Ca2Ga (P-62m) was studied in r²SCAN, where its mean Bader charge (Ca) equals 1.26 e and its mean Bader charge (Ga) equals -2.51 e.
Within r²SCAN, Sr8Pd2Pt (C2/m) is found to have a mean Bader charge (Sr) of 0.96 e, a mean Bader charge (Pd) of -2.47 e and a mean Bader charge (Pt) of -2.69 e.
Within r²SCAN, the strontium ruthenium germanide SrRu2Ge2 (I4/mmm) is found to have a mean Bader charge (Sr) of 1.41 e, a mean Bader charge (Ru) of -0.54 e and a mean Bader charge (Ge) of -0.17 e.
Within r²SCAN, Ba2Ga2Ge (C2/m) is found to have a mean Bader charge (Ba) of 1.17 e, a mean Bader charge (Ga) of -0.66 e and a mean Bader charge (Ge) of -1.04 e.
the cobalt chromium oxide CoCrO4 (Pnma) was studied in r2SCAN+U, where its mean Bader charge (Co) equals 1.51 e, its mean Bader charge (Cr) equals 2.20 e and its mean Bader charge (O) equals -0.93 e.
SrZn2Ti2O7 (Imm2) was studied in r²SCAN, where its mean Bader charge (Sr) equals 1.64 e, its mean Bader charge (Zn) equals 1.33 e, its mean Bader charge (Ti) equals 2.28 e and its mean Bader charge (O) equals -1.27 e.
the bismuth zinc fluoride BiZnF6 (P-31c) was studied in r²SCAN, where its mean Bader charge (Bi) equals 2.57 e, its mean Bader charge (Zn) equals 1.59 e and its mean Bader charge (F) equals -0.69 e.
Sc2AlB6 (P6/mmm) was studied in r²SCAN, where its mean Bader charge (Sc) equals 1.56 e, its mean Bader charge (Al) equals 2.26 e and its mean Bader charge (B) equals -0.90 e.
intermetallic YFe2Ga3 (Cmcm) was studied in r²SCAN, where its mean Bader charge (Y) equals 1.65 e, its mean Bader charge (Fe) equals -0.18 e and its mean Bader charge (Ga) equals -0.43 e.
Mn3In2Sb3O14 (C2/m) was studied in r2SCAN+U, where its mean Bader charge (Mn) equals 1.68 e, its mean Bader charge (In) equals 1.98 e, its mean Bader charge (Sb) equals 3.12 e and its mean Bader charge (O) equals -1.31 e.
Within r²SCAN, the cerium rhodium lead hydride CeRhPbH2 (P6_3/mmc) is found to have a mean Bader charge (Ce) of 1.63 e, a mean Bader charge (Rh) of -0.73 e, a mean Bader charge (Pb) of -0.11 e and a mean Bader charge (H) of -0.40 e.
C2H11N9O8 (Cc) was studied in r2SCAN+rVV10, where its mean Bader charge (C) equals 1.83 e, its mean Bader charge (H) equals 0.52 e, its mean Bader charge (O) equals -0.55 e and its mean Bader charge (N) equals -0.55 e.
the thallium palladium fluoride TlPd2F5 (Imma) was studied in r²SCAN, where its mean Bader charge (Tl) equals 0.93 e, its mean Bader charge (Pd) equals 1.20 e and its mean Bader charge (F) equals -0.67 e.
Within r²SCAN, intermetallic LaPt4Zn (F-43m) is found to have a mean Bader charge (La) of 1.67 e, a mean Bader charge (Pt) of -0.52 e and a mean Bader charge (Zn) of 0.41 e.
Within r2SCAN+rVV10, Ba6Bi3P (P21/c) is found to have a mean Bader charge (Ba) of 1.26 e, a mean Bader charge (Bi) of -1.87 e and a mean Bader charge (P) of -1.95 e.
C28H28Br2N4O10Zn (P-1) was studied in r2SCAN+rVV10, where its mean Bader charge (N) equals -1.31 e, its mean Bader charge (H) equals 0.23 e, its mean Bader charge (Zn) equals 1.39 e, its mean Bader charge (C) equals 0.36 e, its mean Bader charge (O) equals -1.25 e and its mean Bader charge (Br) equals -0.10 e.
Sr2ZnIrO6 (P-1) was studied in r²SCAN, where its mean Bader charge (Sr) equals 1.64 e, its mean Bader charge (Zn) equals 1.44 e, its mean Bader charge (Ir) equals 2.25 e and its mean Bader charge (O) equals -1.16 e.
intermetallic BaPdPt2Ga4 (R-3m) was studied in r²SCAN, where its mean Bader charge (Ba) equals 1.24 e, its mean Bader charge (Pd) equals -0.40 e, its mean Bader charge (Pt) equals -1.21 e and its mean Bader charge (Ga) equals 0.40 e.
Within r²SCAN, intermetallic MgFeGa4 (Pmma) is found to have a mean Bader charge (Mg) of 1.57 e, a mean Bader charge (Fe) of -0.49 e and a mean Bader charge (Ga) of -0.27 e.
Within r²SCAN, the titanium palladium antimonide TiPd6Sb (P4/mmm) is found to have a mean Bader charge (Ti) of 1.59 e, a mean Bader charge (Pd) of -0.36 e and a mean Bader charge (Sb) of 0.58 e.
Within r2SCAN+rVV10, Sr2MnScSe5 (Cmc21) is found to have a mean Bader charge (Sr) of 1.52 e, a mean Bader charge (Mn) of 1.08 e, a mean Bader charge (Sc) of 1.80 e and a mean Bader charge (Se) of -1.18 e.
the cobalt aluminum bromide CoAl2Br8 (C2/m) was studied in r2SCAN+U+rVV10, where its mean Bader charge (Co) equals 1.14 e, its mean Bader charge (Al) equals 2.36 e and its mean Bader charge (Br) equals -0.73 e.
Within r2SCAN+rVV10, Ba2NiRhBi4 (Amm2) is found to have a mean Bader charge (Ba) of 1.26 e, a mean Bader charge (Ni) of -0.32 e, a mean Bader charge (Rh) of -0.72 e and a mean Bader charge (Bi) of -0.37 e.
Within r2SCAN+U, the calcium lanthanum titanium oxide CaLaTi2O6 (Pc) is found to have a mean Bader charge (Ca) of 1.61 e, a mean Bader charge (La) of 2.13 e, a mean Bader charge (Ti) of 2.21 e and a mean Bader charge (O) of -1.36 e.
Within r²SCAN, intermetallic MnCoRuZn (F-43m) is found to have a mean Bader charge (Mn) of 0.61 e, a mean Bader charge (Co) of -0.09 e, a mean Bader charge (Ru) of -0.70 e and a mean Bader charge (Zn) of 0.19 e.
Within r2SCAN+rVV10, the cesium rubidium strontium bromide CsRb2SrBr5 (Immm) is found to have a mean Bader charge (Cs) of 0.89 e, a mean Bader charge (Rb) of 0.86 e, a mean Bader charge (Sr) of 1.55 e and a mean Bader charge (Br) of -0.83 e.
Within r²SCAN, PuReB4 (Pbam) is found to have a mean Bader charge (Pu) of 1.51 e, a mean Bader charge (Re) of 0.38 e and a mean Bader charge (B) of -0.47 e.
Within r²SCAN, Y2AlSn2 (P4/mbm) is found to have a mean Bader charge (Y) of 1.51 e, a mean Bader charge (Al) of 0.24 e and a mean Bader charge (Sn) of -1.63 e.
BeRe2O8 (P-3m1) was studied in r2SCAN+rVV10, where its mean Bader charge (Be) equals 1.81 e, its mean Bader charge (Re) equals 2.99 e and its mean Bader charge (O) equals -0.97 e.
intermetallic LaCuZnIn (F-43m) was studied in r²SCAN, where its mean Bader charge (La) equals 1.28 e, its mean Bader charge (Cu) equals -0.58 e, its mean Bader charge (Zn) equals -0.43 e and its mean Bader charge (In) equals -0.27 e.
Within r²SCAN, the silver ruthenium oxide AgRuO3 (R-3) is found to have a mean Bader charge (Ag) of 0.80 e, a mean Bader charge (Ru) of 2.06 e and a mean Bader charge (O) of -0.95 e.
intermetallic ZrRhGa (P6_3/mmc) was studied in r²SCAN, where its mean Bader charge (Zr) equals 1.41 e, its mean Bader charge (Rh) equals -1.25 e and its mean Bader charge (Ga) equals -0.17 e.